1. FePt₂Cr₂Te₄ in P3m1: r2SCAN meta-GGA bulk modulus 32 GPa
2. SrLaFeRuO6 in P21: r2SCAN meta-GGA shear modulus 74 GPa, Young's modulus 196 GPa